First-principles data

a-Si2N2O (1.7 NH2 nm⁻², 3.4 OH nm⁻², 3.4 NH nm⁻²), etch step (*NH)(*O)Si(OH)2 + H2O(g) → (*O)Si(OH)3 + *NH2 (H2O breaking the Si-N back bond; once the site has reacted with 1 H2O), at the Si that starts bonded to O at 1.62, O at 1.63, O at 1.66 and N at 1.71 Å, whose 1.71 Å bond breaks, 1.18 nm² cell | HSE06-D3(BJ)//r²SCAN+rVV10 (remark: one patch of a glass that a learned potential made; one site of one small amorphous model; the surface is metastable, as it has a lower form) | computed gap of the thin slab with its surface states (before the step): 5.05 eV | highest occupied level of the slab (before the step, relative to vacuum): -5.99 eV | lowest unoccupied level of the slab (before the step, relative to vacuum): -0.94 eV
amorphous Ga-Zn oxide (Ga:Zn = 1:5), Zn atom (bonded to 5 O; 3.92 Å from the defect) at an O vacancy (charge +2; the missing O was bonded to 4 Zn; nearest metals Zn at 2.1 Å, Zn at 2.4 Å, Zn at 2.6 Å, Zn at 3.0 Å and Ga at 3.2 Å) | HSE06 on r²SCAN geometries (remark: such values missed their lab check; a learned potential made the glass; includes a lasting rearrangement of the glass) | quadrupole coupling C_Q of ⁶⁷Zn: -15.4 MHz
α-Al2O3(1-102) after hydroxylation, with 4.1 OH/nm² in terminal and 4.1 OH/nm² in bridging positions, surface Al atom (bonded to 5 O, and to S of the adsorbate; 1.6 Å below the adsorbate-free surface's top heavy atom) beside intact adsorbed EtSH, coverage 0.82 per nm² | r²SCAN ΔSCF on r²SCAN+rVV10 geometries (remark: its lab check passed, but had no case like this; its calibration, in a metal, may not carry over; at best metastable, as a reacted form is lower) | core-level Al 2p3/2 binding energy (from the vacuum level of the adsorbate-free surface, calibrated to one measured line): 79.06 eV
Ni3Si [Pm-3m], Pd migration by the vacancy mechanism, on Ni's site, paired with a vacancy of Ni | r²SCAN | Bader charge of Pd (in the lowest state): -0.56 e | magnetic moment of Pd (in the lowest state): 0 μB | relaxation volume (in the lowest state): 1.9 Å³ | shortest Pd-Si distance (in the lowest state): 2.43 Å | shortest Pd-Ni distance (in the lowest state): 2.48 Å
B-O cleavage by aqueous OH⁻ etchant in a B(OH)2-OSi(OH)3 cluster model of BSG (borosilicate glass), 2 further explicit waters, etchant at 1 mol/L, associative path | PBE0-D3(BJ)/SMD//B3LYP-D4 (remark: this method missed its lab check; the change with temperature is unreliable) | log10 of the Eyring rate per bond in s⁻¹ (80 °C, 1 mol/L of etchant): 4.4
reaction SiH3Cl* → SiH2Cl* + H* on Si-terminated IrSi(011) (axes b < a < c) precovered with 2.5 CH2CHCH2 per nm², 1.57 nm² cell | rev-vdW-DF2 (remark: the layer rearranges into a higher form than its reference, and a lower one may exist; DFT didn't follow the whole path) | Si-H distance in the transition state (breaking bond): 1.56 Å | magnitude of the transition state's imaginary frequency (rigid slab): 66 cm-1 | net Bader charge on the adsorbate in the transition state: 0.01 e | zero-point correction to the forward barrier: -0.01 eV
zinc-blende ZnSe [F-43m], molybdenum dopant on a zinc site (Mo_Zn) | r²SCAN with HSE06 band edges (remark: such peaks were too low in GaN) | emission peak if radiative (electron capture at charge +2): 1.16 eV
aqueous conversion of [Ti(C7H5O3)(OH)(H2O)3]²⁺ (distorted octahedral, singlet, ligand bound by 1 carboxyl O and 1 phenolic O, protonated at carboxyl O) to [TiO(C7H6O3)(H2O)4]²⁺ (octahedral, singlet, ligand bound by 1 carboxyl O, protonated at carboxyl O and phenolic O), balanced by liquid water; ligand, in any protonation state: salicylate | LC-ωPBE-D3(BJ)/SMD//B3LYP-D4 with no outer waters (remark: not checked against measurements) | standard Gibbs energy change at 25 °C: 16.9 kJ/mol
clean Si(001)-2×1, strained by −1.5% in its plane, reaction Bi (adatom) + Si (top layer) → Bi (top layer) + Si (adatom) (an adatom's exchange into the top layer), 2.29 nm² cell | transition-state theory on HSE06-D3(BJ)//r²SCAN+rVV10 (remark: not checked against measurements; a structure isn't fully relaxed; its electronic state is in doubt; may be too high, as neighbouring dimers tilt alike at a saddle) | log10 of the rate constant of crossing the barrier in s⁻¹ (400 °C): 3.6 | log10 of the rate constant of crossing the barrier in s⁻¹ (600 °C): 5.8 | log10 of the rate constant of crossing the barrier in s⁻¹ (800 °C): 7.1 | log10 of the rate constant of crossing the barrier in s⁻¹ (1000 °C): 8.1
a free-standing (001) film of 2 cation layers cut from polar orthorhombic (Pca21) ZrO2, polar axis c, with 2 H2O taken up on each face per 27 Å² cell | LDA on r²SCAN+rVV10 geometries (remark: the same calculation in r2SCAN+rVV10 missed its lab check; includes the effect of the field from its faces' net charge; it may have no barrier to the lower form; rough, as the bare film leaves this phase; only metastable) | energy change from the bare film (per H2O taken up, negative if favorable): -1.688 eV
hexagonal La2O3 [P-3m1], nitrogen–strontium defect pair (N_O–Sr_La), charge +3, spin 1/2, on the O site with 4 La at a mean 2.39 Å, about C1 symmetry, nucleus: O with 6 La at 2.60 to 2.80 Å, 3.23 Å from the atom with the most spin | HSE (remark: the sign means little, as η is near 1) | quadrupole coupling eQVzz/h of ¹⁷O: 0.81 MHz | field-gradient asymmetry η: 0.91
GaN(10-10), with one NH2 on each top Ga and one H on each top N, after replacing 2.0 NH2 per nm² by Br, reaction NH2(surface) + HBr(g) → Br(surface) + NH3(g), 0.99 nm² cell | rev-vdW-DF2//r²SCAN+rVV10 (remark: not checked against measurements) | mean reaction energy (from zero up to this coverage): -1.13 eV | mean reaction energy (from 1.0 per nm² up to this coverage): -1.12 eV
zinc-blende GaP [F-43m], Cu on Ga's site, net spin 2 μB at charge 0 and 1 μB at charge -1 | HSE (remark: such values missed their lab check) | relaxation energy (charge 0, from the geometry of charge -1): 0.10 eV | Huang Rhys factor (charge 0, from the geometry of charge -1): 5.3 | effective phonon energy (charge 0, along the 0/-1 configuration coordinate): 16 meV | relaxation energy (charge -1, from the geometry of charge 0): 0.12 eV | Huang Rhys factor (charge -1, from the geometry of charge 0): 5.7 | effective phonon energy (charge -1, along the 0/-1 configuration coordinate): 18 meV
amorphous phase of In-Ga-Zn-O with 2:1:3 cation stoichiometry, O atom (bonded to 2 In and 1 Zn at 1.98 to 2.09 Å), defect-free, quenched sample 5 | LAK on r²SCAN geometries (remark: such values missed their lab check; a learned potential made the glass) | quadrupole coupling C_Q of ¹⁷O: 4.68 MHz
aqueous conversion of [Sn(NH3)(H2O)4]²⁺ (roughly square pyramidal, singlet) to [Sn(NH3)(H2O)3]²⁺ (seesaw, singlet), balanced by liquid water | LC-ωPBE-D3(BJ)/SMD//B3LYP-D4 with no outer waters (remark: not checked against measurements) | standard Gibbs energy change at 25 °C: -5.7 kJ/mol
α-cristobalite SiO2(101) with 4.9 single silanols per nm², C atom (in C10H10O3Sc; bonded to H, 2 C and Sc; C-C 1.41 to 1.42 Å, C-Sc 2.45 Å; one of 5 alike) of the adsorbed product of the step O-Sc(C5H5)2* + O3 → O-Sc(C5H5)(C5H5O3)* (earlier: ScCp3 binds at O-H and loses Cp as CpH), coverage 0.61 per nm² | r²SCAN ΔSCF on r²SCAN+rVV10 geometries (remark: not checked against measurements; the product may have lower forms) | core-level C 1s binding-energy shift (relative to C bonded to H, 2 C and Sc in gaseous ScCp3): 0.14 eV | initial-state part of the C 1s shift (relative to C bonded to H, 2 C and Sc in gaseous ScCp3): 0.51 eV | final-state (screening) part of the C 1s shift (relative to C bonded to H, 2 C and Sc in gaseous ScCp3): -0.37 eV
amorphous phase of In-Ga-Zn-O with 1:1:4 cation stoichiometry, O atom (bonded to 1 In and 2 Zn; to 1 In and 3 Zn without the defect; 1.87 Å from the defect) at an O vacancy (charge +2; the missing O was bonded to 1 In and 3 Zn; nearest metals Zn at 1.8 Å, Zn at 2.0 Å, Zn at 2.2 Å, In at 2.4 Å and Ga at 3.5 Å) | r²SCAN (remark: such values missed their lab check; a learned potential made the glass) | quadrupole coupling C_Q of ¹⁷O: 5.61 MHz | field-gradient asymmetry η: 0.48
amorphous phase of In-Ga-Zn-O with 2:3:1 cation stoichiometry, O atom (bonded to 2 In and 1 Ga; 3.88 Å from the defect) at interstitial H (charge +1; as a hydroxyl; nearest metals Ga at 2.4 Å, In at 2.5 Å, Ga at 2.5 Å, Ga at 2.8 Å and Ga at 3.0 Å) | LAK on r²SCAN geometries (remark: such values missed their lab check; a learned potential made the glass; includes a lasting rearrangement of the glass) | quadrupole coupling C_Q of ¹⁷O: 4.35 MHz
Si-H bond cleavage in SiH2(GeH3)-H (SiGe cluster model) by aqueous NH2O⁻, 3 further explicit waters, etchant at 1 mol/L, associative path | LC-ωPBE-D3(BJ)/SMD//B3LYP-D4 (remark: this method missed its lab check; the vibrations don't confirm a saddle) | Gibbs energy of the first transition state relative to the separated reactants (Si-O forms, 25 °C): 33.1 kJ/mol
surface reaction RuCl2(CO)3* → RuCl(CO)3* + Cl* on aluminum-terminated RuAl(100) precovered with 5.6 CH3/nm², 1.07 nm² cell | RPBE//rev-vdW-DF2 (remark: the layer rearranges into a higher form than its reference, and a lower one may exist) | activation barrier from the adsorbed reactant: 0.77 eV
amorphous Ga-Zn-O with Ga:Zn = 5:1, Ga atom (bonded to 5 O; 3.23 Å from the defect) at an O vacancy with one H 2.2 Å away (charge -1; as H on metal; the missing O was bonded to 2 Ga and 1 Zn; the metals nearest to the vacant site are Ga at 1.4 Å, Ga at 1.6 Å, Zn at 2.4 Å, Ga at 2.7 Å and Zn at 3.1 Å) | LAK on r²SCAN geometries (remark: such values missed their lab check; a learned potential made the glass; metals trap two of the electrons) | quadrupole coupling C_Q of ⁷¹Ga: 14.1 MHz
aqueous conversion of [Ge(C3H2O4)2(OH)(H2O)]⁻ (octahedral, singlet, ligand bound by 4 carboxyl O) to [Ge(C3H2O4)2(OH)]⁻ (trigonal bipyramidal, singlet, ligand bound by 4 carboxyl O), balanced by liquid water; ligand, in any protonation state: malonate | r²SCAN-D4/SMD//B3LYP-D4 with no outer waters (remark: not checked against measurements) | standard Gibbs energy change at 25 °C: 9.2 kJ/mol
bare (101) surface of anatase TiO2, surface O atom (bonded to 2 Ti, and to Si of the adsorbate; 0.2 Å above the adsorbate-free surface's top heavy atom) beside reacted SiHCl3 (split into Cl2HSi (on O and Ti) and Cl (on Ti)), coverage 0.86 per nm² | PBEsol ΔSCF on r²SCAN+rVV10 geometries (remark: its lab check passed, but had no case like this; other products may be lower) | core-level O 1s binding energy (from the vacuum level of the adsorbate-free surface, calibrated to one measured line): 536.85 eV | core-level O 1s binding-energy shift (relative to the substrate's own line): 1.18 eV
reaction of NH2OH, via its O atom, with the MoO3 cluster model MoO2(OH)-OMoO2OH that breaks the Mo–O bond in aqueous solution, 3 further explicit waters, etchant at 1 mol/L, a path on which the metal first binds the new group | LC-ωPBE-D3(BJ)/SMD//B3LYP-D4 (remark: this method missed its lab check; the metal has fewer neighbors than in many solids, so may react far more easily than its film; the metal may hold too few waters; ωB97M-V's barriers on metals are below measured ones; forms with a further bridge, which can be much lower, were left out) | Gibbs energy barrier at 25 °C (largest rise from the reactants or any minimum reached first): 36.0 kJ/mol | log10 of the Eyring rate per bond in s⁻¹ (25 °C, 1 mol/L of etchant): 6.5
O vacancy with 2 added H near the a-HfO2/a-SiO2 interface (model 2), 1.0 Å into the amorphous HfO2 from interface 1 | HSE (remark: one site in one model; the passivant doesn't stay bonded at the defect) | net spin moment (charge state +3): 1 μB | largest Hirshfeld spin of one atom, on Hf (charge state +3): 0.65 μB
cubic GaAs, silicon–vacancy defect pair (Si_Ga–Va_As), charge +1, spin 1/2, about Cs symmetry | PBEsol on HSE06 geometries (remark: this charge is never the stable one) | net spin on all the As atoms: 0.38 electrons | net spin on all the Ga atoms: 0.27 electrons | net spin on all the Si atoms: 0.35 electrons
clean Cu2O(111), etch step CH2F2(g) → CH2F (on 1 Cu) + F (on 1 Cu), with the surface's Cu-Cu and Cu-Cu formed (CH2F2 breaking its C-F bond), 1.24 nm² cell | r²SCAN+rVV10 (remark: the saddle covers only a later part of the step; the surface is metastable, as it has a lower form) | change in the cell's outward dipole (at the transition state, from the surface before the step): 0.03 e Å
HfO2/SiO2 on Si(001), Si atom (bonded to 1 H at 1.49 Å, 2 O at 1.63 Å and 1 Si at 2.44 Å; bonded to the added H; 0.5 Å into the amorphous SiO2 from the Si/SiO2 interface at the channel's upper face) at interstitial H (charge 0; spin moment 1 μB; 1.4 Å into the amorphous SiO2 from the Si/SiO2 interface at the channel's upper face) in a stack | PBEsol ΔSCF on HSE06 geometries (remark: atoms' shifts narrowly missed their lab check; one small model of the interface; the frozen core made Si's shifts 12% too large in test molecules) | initial-state part of the Si 2p shift (relative to the same atom without the defect): -0.16 eV | final-state (screening) part of the Si 2p shift (relative to the same atom without the defect): 0.22 eV
Ni2Si [Pnma], free-standing 0.37 nm thick (010) film, 2 atomic layers | r²SCAN | relaxed interlayer spacing (layers 1 and 2 from the top): 1.814 Å
Al [Fm-3m], P trapped at a vacancy | r²SCAN+rVV10 on rescaled r²SCAN geometries (remark: not checked against measurements) | log10 of the vacancies per host atom needed to trap half of the P (100 °C): -39.0 | log10 of the vacancies per host atom needed to trap half of the P (400 °C): -22.0 | log10 of the vacancies per host atom needed to trap half of the P (800 °C): -14.2
amorphous phase of In-Ga-Zn-O with 1:3:6 cation stoichiometry, Ga atom (bonded to 4 O; 3.46 Å from the defect) at an O vacancy (charge +2; the missing O was bonded to 1 Ga and 3 Zn; nearest metals Ga at 2.0 Å, Zn at 2.1 Å, Zn at 2.7 Å, Zn at 2.8 Å and Ga at 3.4 Å) | r²SCAN (remark: not checked against measurements; a learned potential made the glass; without the cell's charged background, about 0.2 eV higher per unit of positive charge; with the core hole its sign may differ) | initial-state Ga 1s binding-energy shift (relative to its element's mean in the defect-free film): -0.01 eV | initial-state Ga 1s binding-energy shift (relative to the same atom without the defect): -0.03 eV
zinc-blende SiGe, vanadium interstitial, an ordered alloy, charge +2, spin 3/2, about Td symmetry, nucleus: Ge with 4 Si at 2.40 to 2.46 Å and 1 V at 2.82 Å, 2.82 Å from the atom with the most spin, mean of 6 alike | HSE | net spin on the atom (in its Voronoi cell): 0.052 electrons | net s spin on the atom (in its PAW sphere): 0.001 electrons | net p spin on the atom (in its PAW sphere): 0.024 electrons | net d spin on the atom (in its PAW sphere): -0.001 electrons